Computed values

Q: What does ωB97M(2)//PBE0-D3(BJ) give for the gas-phase reaction WF4 + H2 → WHF3 + HF (remark: not checked against measurements)?
A: The enthalpy of reaction at 298 K is 122.0 kJ mol⁻¹.

Q: What does rev-vdW-DF2 on r2SCAN+rVV10 geometries give for the reaction P=O + NH3 → P(NH2)-OH of one molecule with one P=O bond in P2O5-SiO2 glass with an atomic ratio Si:P of 8:1 (model composition Si32P4O74) (mean over 3 typical bonds) (remark: the same calculation in r2SCAN+rVV10 missed its lab check on reaction energies; the glass is a bond-switching model)?
A: The energy of reaction from the separated gas molecule and glass, negative when energetically favored is 0.56 eV.

Task: estimate the HSE06-D3(BJ)//r2SCAN+rVV10 result for the reaction GeH4 → GeH3* + H* (with the H going to the surface's N, opening one of the surface's Si-N bonds) on a-Si3N4 with 4.3 NH2/nm² and 4.3 NH/nm² (1.16 nm² cell) (remark: r2SCAN+rVV10 missed its lab check on barriers; its edge-sharing tetrahedra may be unusually reactive; one patch of a glass that a learned potential made; the slab has a lower form).
Answer: activation barrier relative to the adsorbed state 1.02 eV and energy of the transition state with respect to the separated reactants 0.57 eV

Task: estimate the rev-vdW-DF2 result for the elementary step RhCl2* → RhCl* + Cl* on Si-covered Rh(111) with 15.9 preadsorbed Si atoms per nm² (1.01 nm² cell) (remark: this method missed its lab check on clean surfaces' barriers).
Answer: reverse reaction barrier with respect to separately adsorbed products 0.31 eV and transition-state destabilisation relative to the clean surface, both energies referenced to the gas (positive = less stable) -0.64 eV

Q: What does LAK on r2SCAN geometries give for an In atom (bonded to 5 O and 1 H; to 5 O without the defect; 2.06 Å from the defect) at an O vacancy holding two H (charge +2; as one H on metal and a hydroxyl; the missing O was bonded to 3 In; nearest metals In at 2.0 Å, In at 2.1 Å, In at 2.3 Å, Zn at 3.1 Å and In at 3.2 Å) in amorphous InGaZnO4 (remark: such values missed their lab check, which had only other elements; a learned potential made the glass)?
A: The ¹¹⁵In quadrupolar coupling constant C_Q is -173 MHz.

Q: What does r2SCAN meta-GGA give for N on Ga's site in wurtzite GaN (P63mc) (charge +1, C3v symmetry, local vibrational mode: the 5th highest of 5, 2-fold degenerate, in a phonon gap) (remark: its lab check passed, but had no case like this)?
A: The harm. freq. is 354 cm^-1 and the localised-mode wavenumber in the harmonic approximation for ¹⁵N rather than ¹⁴N on the defect's N site is 352 cm^-1.

Task: estimate the RPBE on r2SCAN geometries result for one impact of a neutral 15 eV Ar atom on amorphous SiO2 with free OH at a surface density of 1.4 groups/nm² (incident along the normal, aimed at a point 0.1 Å from the middle of the widest gap between the top atoms, on a line that passes 0.78 Å from O 3.4 Å below the top and 1.48 Å from Si 3.7 Å below the top, slab at 0 K, at the moment of the greatest force on the projectile) (remark: not checked against measurements; one trajectory, not a mean; a learned potential made the glass).
Answer: potential energy U, with U = 0 for the slab at rest and the projectile infinitely far away 5.92 eV

Task: estimate the r2SCAN meta-GGA result for an O atom (bonded to 4 In; 3.22 Å from the defect) at an O vacancy (charge +2; the missing O was bonded to 3 In; nearest metals In at 2.0 Å, In at 2.3 Å, In at 2.7 Å, In at 3.2 Å and In at 3.3 Å) in amorphous indium zinc oxide with an atomic In:Zn ratio of 5:1 (remark: not checked against measurements; a learned potential made the glass; without the cell's charged background, about 0.2 eV higher per unit of positive charge; with the core hole its sign may differ).
Answer: initial-state O 1s core-level binding energy shift relative to the O average in the defect-free film 0.91 eV and O 1s binding energy shift in the initial-state approximation, relative to the same atom without the defect 0.27 eV

Task: estimate the ωB97X-D3(BJ) result for the transition state of the gas-phase ligand exchange Cu(Me-amd) + Si2H6 → CuH + CH3NC(CH3)N(CH3)SiH2SiH3 (singlet path; Me-amd: N,N'-dimethylacetamidinate).
Answer: Mayer bond order of the additional Cu–H bond between the two reactants 0.32 and total Hirshfeld charge of the reactant 1 fragment 0.27 e

Task: estimate the RPBE result for interstitial C at the asymmetric 33.6° grain boundary (-2 -13 5)/(-3 -3 2) (Σ33) in bcc Mo (site ranked 8 of 76 from the most stable by a learned potential, 0.72 solute atoms per nm²) (remark: not checked against measurements).
Answer: segregation energy E_seg, referenced to the lowest-energy site in bulk Mo (negative means segregation is favorable) -1.58 eV

Task: estimate the r2SCAN+rVV10 result for a free-standing β-Ga2O3 (001) slab (C2/m phase) with 6 cation layers (indexed on a 12.2 × 3.0 × 5.8 Å cell, 2×1 cell, with 2 HCl taken up on each face per 37 Å² cell) (remark: not checked against measurements; sensitive to the arrangement of H; the k-mesh can miss a band edge).
Answer: bulk-referenced electron affinity (average of the two surfaces) 5.17 eV

Q: What does PBEsol on rescaled r2SCAN geometries give for a free-standing (001) slab, 0.84 nm thick, of nickel monosilicide (Pnma, no. 62) (12 atomic layers, both faces Si-terminated and cut 0.59 Å above the next Ni layer, with 5.9 H atoms/nm² adsorbed in an ordered layer on the top face)?
A: The electronic density of states D(EF) per atom of the conducting material is 0.418 states/(eV atom).